gaseous RuS, name: ruthenium monosulfide / ωB97X-D3(BJ) / Ru–S distance 2.063 Å